Calculated properties

According to r2SCAN, BaZn₅Ga₇ (space group No. 44) has a shortest Zn–Zn bond length of 2.61 Å, a shortest Ga–Ga bond length of 2.67 Å, a shortest Zn–Ga bond length of 2.72 Å and a shortest Ba–Ga bond length of 3.32 Å. According to r2SCAN, Cu3AlTe4 (space group P-43m) has an average volume per atom of 25 Å³/atom. According to r2SCAN, X1-lanthanum oxyorthosilicate has an elastic stiffness constant C46 of 6.8 GPa. According to r2SCAN+rVV10, AgRhTe4 (space group P2/m) has an elastic stiffness constant C46 of 3.7 GPa. According to r2SCAN, Na₃LaBi₂S₆ (space group No. 12) has a mean atoms-in-molecules (AIM) basin volume for Na of 9.6 Å^3, a mean atoms-in-molecules (AIM) basin volume for La of 21.1 Å^3, a mean atoms-in-molecules (AIM) basin volume for Bi of 21.9 Å^3 and a mean atoms-in-molecules (AIM) basin volume for S of 33.3 Å^3. At the r2SCAN+rVV10 level, RbK5O3 (space group C2/m) shows a mean atoms-in-molecules (AIM) basin volume for Rb of 32.2 Å^3, a mean atoms-in-molecules (AIM) basin volume for K of 24.5 Å^3 and a mean atoms-in-molecules (AIM) basin volume for O of 24.6 Å^3. According to r2SCAN, AlPaGeO6 (space group P-31c) has an O quadrupolar coupling magnitude of 3.49 MHz and a highest O NQR frequency of 0.935 MHz. At the r2SCAN level, SrPdAs (space group I41md) shows an As quadrupolar coupling magnitude of 41.1 MHz and a highest As NQR frequency of 21.1 MHz.